[r2SCAN ΔSCF on HSE06 geometries] Al0.25Ga0.75N with Si3N4 films on its polar faces, Si atom (bonded to 3 N at 1.75 to 1.85 Å and 2 Si at 2.28 to 2.48 Å; 1.3 Å from the defect's centre; 4.7 Å into the amorphous Si3N4 from the interface at the N face (000-1) of Al0.25Ga0.75N) at an N vacancy (charge -1; 5.3 Å into the amorphous Si3N4 from the interface at the N face (000-1) of Al0.25Ga0.75N) in a stack (remark: atoms' shifts narrowly missed their lab check; one small model of the interface; the frozen core made Si's shifts 12% too large in test molecules): ΔBE (Si 2p, same atom, with defect minus without) = -1.70 eV
[PBEsol ΔSCF on HSE06 geometries] 4H-SiC with a nitrided SiO2 dielectric on its polar faces, Si atom (bonded to 3 O at 1.60 to 1.62 Å and 1 N at 1.86 Å; 2.4 Å from the defect's centre; 2.6 Å into the amorphous SiO2 from the interface at the Si face (0001) of 4H-SiC) at interstitial H (charge +1; 1.4 Å into the amorphous SiO2 from the interface at the Si face (0001) of 4H-SiC) in a stack (remark: atoms' shifts narrowly missed their lab check; one small model of the interface; the frozen core made Si's shifts 12% too large in test molecules; includes this model's interface dipole): Si 2p binding energy minus its average over interior sites of the 4H-SiC without the defect = 3.09 eV, initial-state (IS) core-level shift ΔEIS of Si 2p, with the mean binding energy inside defect-free 4H-SiC taken as zero = 2.07 eV, core-hole relaxation contribution to the Si 2p chemical shift vs. the defect-free 4H-SiC interior average = 1.02 eV
[PBEsol ΔSCF on HSE06 geometries] SiO2 on InGaZnO4 (both amorphous, model 2), Si atom (bonded to 4 O at 1.60 to 1.80 Å; 3.3 Å from the defect's centre; 1.6 Å into the amorphous SiO2 from the interface) at an O vacancy with added H (charge +3; 0.3 Å into the amorphous InGaZnO4 from the interface) in a stack (remark: atoms' shifts narrowly missed their lab check; one small model of the interface; includes a wider rearrangement of the stack; atoms move off their sites; the passivant doesn't stay bonded at the defect; the frozen core made Si's shifts 12% too large in test molecules): Si 2p binding energy shift relative to the average inside the defect-free amorphous SiO2 = 0.87 eV, initial-state Si 2p CLS vs. the mean line of the defect-free a-SiO2 interior = 1.17 eV, final-state term in ΔEB(Si 2p), taking the interior mean of the defect-free amorphous SiO2 as zero = -0.30 eV
[HSE06 ΔSCF] HfO2 on Si(001), Si atom (bonded to 1 N at 1.83 Å and 3 Si at 2.34 to 2.47 Å; bonded to the added N; 1.7 Å into the Si from the interface) at a Si dangling bond (backed by three Si) with N in place of the Si (charge 0; 1.0 Å into the Si from the interface) in a stack (remark: atoms' shifts narrowly missed their lab check; one small model of the interface; the frozen core made Si's shifts 12% too large in test molecules): Si 2p binding energy minus its mean over interior atoms of the silicon without the defect = 1.02 eV
[r2SCAN ΔSCF on HSE06 geometries] layer of (001)-oriented m-HfO2 with an amorphous SiO2 underlayer, Si atom (bonded to 4 O at 1.59 to 1.67 Å; 2.3 Å from the defect's centre; 0.9 Å into the amorphous SiO2 from the interface) at interstitial H (charge +1; 1.7 Å into the amorphous SiO2 from the interface) in a stack (remark: atoms' shifts narrowly missed their lab check; one small model of the interface; the frozen core made Si's shifts 12% too large in test molecules): ΔBE (Si 2p, same atom, with defect minus without) = 1.15 eV
[PBEsol ΔSCF on HSE06 geometries] bilayer of a-Al2O3 on top of a-SiO2, Si atom (bonded to 3 O at 1.58 to 1.62 Å and 1 F at 1.70 Å; bonded to the added F; 0.2 Å into the amorphous Al2O3 from the interface) at an O vacancy with added 2 F (charge 0; 0.2 Å into the amorphous Al2O3 from the interface) in a stack (remark: atoms' shifts narrowly missed their lab check; one small model of the interface; the frozen core made Si's shifts 12% too large in test molecules; includes this model's interface dipole): Si 2p binding energy shift relative to the average inside the defect-free amorphous SiO2 = 0.42 eV, initial-state Si 2p CLS vs. the mean line of the defect-free a-SiO2 interior = 0.57 eV, final-state term in ΔEB(Si 2p), taking the interior mean of the defect-free amorphous SiO2 as zero = -0.15 eV
[r2SCAN ΔSCF on HSE06 geometries] SiO2 on (1-100)-oriented GaN, Si atom (bonded to 4 O at 1.57 to 1.82 Å; 2.7 Å from the defect's centre; 5.3 Å into the amorphous SiO2 from the interface) at an O vacancy (charge +2; 4.3 Å into the amorphous SiO2 from the interface) in a stack (remark: atoms' shifts narrowly missed their lab check; one small model of the interface; the frozen core made Si's shifts 12% too large in test molecules; not converged with the cell's size): ΔBE (Si 2p, same atom, with defect minus without) = 2.28 eV
[r2SCAN ΔSCF on HSE06 geometries] pseudomorphic Si0.5Ge0.5 on Si(001), Si atom (bonded to 2 Si at 2.33 to 2.35 Å and 2 Ge at 2.39 to 2.42 Å; 3.9 Å from the defect's centre; 4.8 Å into the Si0.5Ge0.5 from the interface) at a Si vacancy (charge 0; 7.7 Å into the Si0.5Ge0.5 from the interface) in a stack (remark: atoms' shifts narrowly missed their lab check; one small model of the interface; the frozen core made Si's shifts 12% too large in test molecules): Si 2p XPS chemical shift relative to the average binding energy inside defect-free Si0.5Ge0.5 = -0.17 eV
[PBEsol ΔSCF on HSE06 geometries] SiO2/Si3N4 stack, Si atom (bonded to 1 O at 1.61 Å and 3 N at 1.69 to 1.82 Å; bonded to the added O; 2.3 Å into the amorphous Si3N4 from the interface) at interstitial O (charge -2; 2.6 Å into the amorphous Si3N4 from the interface) in a stack (remark: atoms' shifts narrowly missed their lab check; one small model of the interface; the frozen core made Si's shifts 12% too large in test molecules): Si 2p binding energy shift relative to the average inside the defect-free amorphous Si3N4 = -0.46 eV, initial-state Si 2p CLS vs. the mean line of the defect-free a-Si3N4 interior = -0.65 eV, final-state term in ΔEB(Si 2p), taking the interior mean of the defect-free amorphous Si3N4 as zero = 0.19 eV
[PBEsol ΔSCF on r2SCAN geometries] TiN(001)/a-SiO2/TiN(001) (+1.7 O/nm²), Si atom (bonded to 2 O at 1.66 to 1.75 Å, 1 N at 1.90 Å and 1 Ti at 2.57 Å; 3.4 Å from the defect's centre; 2.0 Å into the amorphous SiO2 from the electrode's outer plane) at F on O's site (2.0 Å into the amorphous SiO2 from the electrode's outer plane) in a stack (remark: atoms' shifts narrowly missed their lab check; one small model of the interface; the frozen core made Si's shifts 12% too large in test molecules): ΔBE (Si 2p, same atom, with defect minus without) = -1.48 eV, initial-state contribution to the Si 2p core-level shift relative to the same atom without the defect = -0.80 eV, screening part of the defect-induced Si 2p core-level shift (same atom, with vs. without the defect) = -0.68 eV
[HSE06 ΔSCF] SiO2 film on the Si(111) substrate, Si atom (bonded to 4 Si at 2.31 to 2.35 Å; 4.0 Å from the defect's centre; 4.2 Å into the Si from the interface) at a Si vacancy (charge 0; 0.9 Å into the Si from the interface) in a stack (remark: atoms' shifts narrowly missed their lab check; one small model of the interface; the frozen core made Si's shifts 12% too large in test molecules): Si 2p binding energy minus its mean over interior atoms of the silicon without the defect = -0.19 eV
[HSE06 ΔSCF] SiO2 on Si0.75Ge0.25(110) pseudomorphic to Si, Si atom (bonded to 3 Si at 2.33 to 2.35 Å; 0.0 Å from the defect's centre; 0.5 Å into the Si0.75Ge0.25 from the interface) at a Si dangling bond (backed by three Si, a centre of the Pb family) (charge -1; 0.5 Å into the Si0.75Ge0.25 from the interface) in a stack (remark: atoms' shifts narrowly missed their lab check; one small model of the interface; the frozen core made Si's shifts 12% too large in test molecules): Si 2p XPS chemical shift relative to the average binding energy inside defect-free Si0.75Ge0.25 = -1.72 eV
[HSE06 ΔSCF] Si4O5N2 film on the Si(001) substrate, Si atom (bonded to 1 H at 1.60 Å and 3 Si at 2.34 to 2.35 Å; bonded to the added H; 8.8 Å into the Si from the other interface) at interstitial H (charge +1; 8.0 Å into the Si from the interface) in a stack (remark: atoms' shifts narrowly missed their lab check; one small model of the interface; the frozen core made Si's shifts 12% too large in test molecules): ΔBE (Si 2p, same atom, with defect minus without) = 1.10 eV
[r2SCAN ΔSCF on HSE06 geometries] Si3N4 film on the Si(001) substrate, Si atom (bonded to 1 H at 1.43 Å and 3 N at 1.71 to 1.76 Å; bonded to the added H; 3.6 Å into the amorphous Si3N4 from the interface) at interstitial H (charge -1; 4.6 Å into the amorphous Si3N4 from the interface) in a stack (remark: atoms' shifts narrowly missed their lab check; one small model of the interface; the frozen core made Si's shifts 12% too large in test molecules; includes this model's interface dipole): Si 2p binding energy minus its mean over interior atoms of the silicon without the defect = 1.20 eV
[HSE06 ΔSCF] HfO2/SiO2 on Si0.75Ge0.25(001) pseudomorphically strained to Si, Si atom (bonded to 1 O at 1.63 Å, 1 C at 1.86 Å and 2 Ge at 2.37 Å; bonded to the added C; 0.4 Å into the Si0.75Ge0.25 from the Si0.75Ge0.25/SiO2 interface at the channel's lower face) at a Si dangling bond (backed by two Ge and one O) with added CH3 (charge 0; 1.1 Å into the amorphous SiO2 from the Si0.75Ge0.25/SiO2 interface at the channel's lower face) in a stack (remark: atoms' shifts narrowly missed their lab check; one small model of the interface; the alloy is an ordered stand-in; the frozen core made Si's shifts 12% too large in test molecules): Si 2p XPS chemical shift relative to the average binding energy inside defect-free Si0.75Ge0.25 = 0.97 eV
[HSE06 ΔSCF on r2SCAN geometries] 4H-SiC, (H_i–Ti_Si) defect complex, 4H polytype, charge +1, on the Si site with 4 C at 1.88 to 1.89 Å, atom: Si with 4 C at 1.84 to 1.98 Å and 1 Ti at 2.57 Å, 2.6 Å from the defect (remark: such values missed their lab check; the frozen core may make Si's shifts 10 to 20% too large): Si 2p binding energy shift with respect to the corresponding site in the pristine bulk = 0.63 eV, Si 2p binding energy minus its site-averaged value in the defect-free lattice = 0.64 eV
[HSE06 ΔSCF] layer of (100)-oriented o-Hf0.5Zr0.5O2 with an amorphous SiO2 underlayer, Si atom (bonded to 3 O at 1.61 to 1.66 Å and 1 Si at 2.27 Å; 2.6 Å from the defect's centre; 1.6 Å into the amorphous SiO2 from the interface) at an O vacancy (charge 0; 0.6 Å into the amorphous SiO2 from the interface) in a stack (remark: atoms' shifts narrowly missed their lab check; one small model of the interface; the alloy is an ordered stand-in; includes a wider rearrangement of the stack; the frozen core made Si's shifts 12% too large in test molecules): ΔBE (Si 2p, same atom, with defect minus without) = -1.04 eV
[r2SCAN ΔSCF] monoclinic HfO2 (No. 14), (W_Hf–Si_Hf) defect complex, charge +2, atom: Si with 4 O at 1.64 to 1.72 Å, part of the defect (remark: such values missed their lab check; the frozen core may make Si's shifts 10 to 20% too large): Si 2p BE shift referenced to the silicon-on-hafnium defect with charge 0 = 0.26 eV, initial-state contribution to the Si 2p core-level shift relative to substitutional Si on the Hf site in charge state 0 = 0.22 eV, final-state contribution to the Si 2p core-level shift relative to Si on the Hf site in charge state 0 = 0.04 eV
[PBEsol ΔSCF on r2SCAN geometries] α-quartz GeO2 (P3121), Si on Ge's site next to Si on Ge's site, charge 0, atom: Si with 4 O at 1.62 to 1.63 Å, part of the defect (remark: such values missed their lab check; the frozen core may make Si's shifts 10 to 20% too large): Si 2p BE shift referenced to the silicon-on-germanium defect with charge 0 = 0.07 eV
[PBEsol ΔSCF on HSE06 geometries] Hf0.5Zr0.5O2 on Si(001) with an interfacial SiO2 layer, Si atom (bonded to 1 H at 1.45 Å and 3 O at 1.59 to 1.69 Å; bonded to the added H; 2.3 Å into the amorphous SiO2 from the SiO2/Hf0.5Zr0.5O2 interface nearest the channel's lower face) at interstitial H (charge -1; 2.5 Å into the amorphous SiO2 from the SiO2/Hf0.5Zr0.5O2 interface nearest the channel's lower face) in a stack (remark: atoms' shifts narrowly missed their lab check; one small model of the interface; atoms move off their sites; the frozen core made Si's shifts 12% too large in test molecules): ΔBE (Si 2p, same atom, with defect minus without) = -1.11 eV, initial-state contribution to the Si 2p core-level shift relative to the same atom without the defect = -1.05 eV, screening part of the defect-induced Si 2p core-level shift (same atom, with vs. without the defect) = -0.06 eV
[HSE06 ΔSCF on r2SCAN geometries] Si, (Na_i–Au_Si) defect complex, charge -2, atom: Si with 3 Si at 2.32 to 2.40 Å, 1 Au at 2.44 Å and 1 Na at 2.76 Å, 2.4 Å from the defect (remark: such values missed their lab check; one k-point can split like atoms by about 0.3 eV; the frozen core may make Si's shifts 10 to 20% too large): Si 2p binding energy shift with respect to the pristine bulk = -1.21 eV
[HSE06 ΔSCF on r2SCAN geometries] AlN, (Si_Al–Hf_Al) defect complex, charge 0, atom: Si with 4 N at 1.82 to 2.10 Å, part of the defect (remark: such values missed their lab check; the frozen core may make Si's shifts 10 to 20% too large): Si 2p BE shift referenced to the silicon-on-aluminum defect with charge +1 = -1.78 eV
[HSE06 ΔSCF on r2SCAN geometries] beta-Ga2O3 (C2/m), Ca on Ga's site next to Si on Ga's site, charge 0, on the Ga site with 6 O at 1.94 to 2.07 Å and the Ga site with 4 O at 1.84 to 1.87 Å, atom: Si with 4 O at 1.61 to 1.66 Å, part of the defect (remark: such values missed their lab check; the frozen core may make Si's shifts 10 to 20% too large): Si 2p BE shift referenced to the silicon-on-gallium defect with charge +1 = -0.43 eV
[PBEsol ΔSCF on r2SCAN geometries] zinc-blende SiGe, Nb_Si, an ordered alloy, charge +1, atom: Si with 4 Ge at 2.41 to 2.49 Å and 1 Nb at 3.17 Å, 3.2 Å from the defect (remark: such values missed their lab check; one k-point can split like atoms by about 0.3 eV; the frozen core may make Si's shifts 10 to 20% too large): Si 2p binding energy shift with respect to the pristine bulk = 0.31 eV
[r2SCAN ΔSCF on HSE06 geometries] HfO2 on Si(001) with an interfacial SiO2 layer, Si atom (bonded to 4 O at 1.61 to 1.62 Å; 2.6 Å from the defect's centre; 2.7 Å into the amorphous SiO2 from the Si/SiO2 interface at the channel's lower face) at an O vacancy (charge 0; 2.5 Å into the amorphous SiO2 from the Si/SiO2 interface at the channel's lower face) in a stack (remark: atoms' shifts narrowly missed their lab check; one small model of the interface; atoms move off their sites; the frozen core made Si's shifts 12% too large in test molecules; includes this model's interface dipole): Si 2p binding energy minus its mean over interior atoms of the silicon without the defect = 4.05 eV
[PBEsol ΔSCF on HSE06 geometries] HfO2/SiO2 on Si0.5Ge0.5(001) pseudomorphically strained to Si, Si atom (bonded to 2 Si at 2.40 to 2.44 Å and 1 Ge at 2.46 Å; 0.0 Å from the defect's centre; 0.2 Å into the Si0.5Ge0.5 from the Si0.5Ge0.5/SiO2 interface at the channel's upper face) at a Si dangling bond (backed by two Si and one Ge) (charge -1; 0.2 Å into the Si0.5Ge0.5 from the Si0.5Ge0.5/SiO2 interface at the channel's upper face) in a stack (remark: atoms' shifts narrowly missed their lab check; one small model of the interface; the alloy is an ordered stand-in; the frozen core made Si's shifts 12% too large in test molecules): ΔBE (Si 2p, same atom, with defect minus without) = -1.13 eV, initial-state contribution to the Si 2p core-level shift relative to the same atom without the defect = -0.94 eV, screening part of the defect-induced Si 2p core-level shift (same atom, with vs. without the defect) = -0.19 eV
[r2SCAN ΔSCF on HSE06 geometries] ZrO2 on Si(001) with an interfacial SiO2 layer, Si atom (bonded to 3 Si at 2.39 to 2.44 Å; 0.0 Å from the defect's centre; 0.2 Å into the Si from the Si/SiO2 interface at the channel's upper face) at a Si dangling bond (backed by three Si) (charge -1; 0.2 Å into the Si from the Si/SiO2 interface at the channel's upper face) in a stack (remark: atoms' shifts narrowly missed their lab check; one small model of the interface; the frozen core made Si's shifts 12% too large in test molecules): ΔBE (Si 2p, same atom, with defect minus without) = -1.46 eV
[HSE06 ΔSCF on r2SCAN geometries] GaAs, (Zn_Ga–Si_Ga) defect complex, charge 0, atom: Si with 4 As at 2.37 to 2.40 Å, part of the defect (remark: such values missed their lab check; one k-point can split like atoms by about 0.3 eV; the frozen core may make Si's shifts 10 to 20% too large): Si 2p BE shift referenced to the silicon-on-gallium defect with charge +1 = -0.28 eV
[HSE06 ΔSCF on r2SCAN geometries] ZrSiO4 (I41/amd), La on Zr's site, charge -1, atom: Si with 4 O at 1.61 to 1.63 Å, 3.1 Å from the defect (remark: such values missed their lab check; the frozen core may make Si's shifts 10 to 20% too large): Si 2p binding energy shift with respect to the pristine bulk = -0.46 eV
[PBEsol ΔSCF on r2SCAN geometries] Mo(110)–amorphous SiO2–Mo(110) junction with O added at an areal density of 1.8 nm⁻², Si atom (bonded to 3 O at 1.64 to 1.70 Å and 1 N at 1.74 Å; bonded to the added N; 3.0 Å into the amorphous SiO2 from the electrode's outer plane) at N on O's site (1.5 Å outside the electrode's outer plane) in a stack (remark: atoms' shifts narrowly missed their lab check; one small model of the interface; the stack has a lower, rebuilt form; the frozen core made Si's shifts 12% too large in test molecules): ΔBE (Si 2p, same atom, with defect minus without) = -0.32 eV, initial-state contribution to the Si 2p core-level shift relative to the same atom without the defect = -0.04 eV, screening part of the defect-induced Si 2p core-level shift (same atom, with vs. without the defect) = -0.28 eV
[r2SCAN ΔSCF] rhombohedral LaAlO3, (Si_Al–Mg_Al) defect complex, charge 0, atom: Si with 6 O at 1.75 to 1.83 Å, part of the defect (remark: such values missed their lab check; the frozen core may make Si's shifts 10 to 20% too large): Si 2p BE shift referenced to the silicon-on-aluminum defect with charge +1 = -0.21 eV, initial-state contribution to the Si 2p core-level shift relative to substitutional Si on the Al site in charge state +1 = -0.22 eV, final-state contribution to the Si 2p core-level shift relative to Si on the Al site in charge state +1 = 0.01 eV
[HSE06 ΔSCF] GaN with Si3N4 films on its polar faces, Si atom (bonded to 4 N at 1.72 to 1.94 Å; 0.0 Å from the defect's centre; 0.6 Å into the amorphous Si3N4 from the interface at the N face (000-1) of GaN) at a Si dangling bond (backed by three N) (charge +1; 0.6 Å into the amorphous Si3N4 from the interface at the N face (000-1) of GaN) in a stack (remark: atoms' shifts narrowly missed their lab check; one small model of the interface; the frozen core made Si's shifts 12% too large in test molecules): Si 2p binding energy shift relative to the average inside the defect-free amorphous Si3N4 = 0.79 eV